We ran HSE06 on r²SCAN geometries on an O atom (bonded to 1 In and 3 Ga; 2.93 Å from the defect) at an O vacancy holding one H (charge -1; as H on metal; the missing O was bonded to 2 In, 1 Ga and 1 Zn; nearest metals Zn at 1.6 Å, Ga at 2.2 Å, In at 2.4 Å, Ga at 3.1 Å and In at 3.3 Å) in amorphous InGaZnO4 (remark: such values missed their lab check; a learned potential made the glass; metals trap two of the electrons, and in HSE06 such forms are almost never as stable as charge +1; the sign means little, as η is near 1) and found that its nuclear quadrupole coupling constant C_Q of ¹⁷O is 3.09 MHz.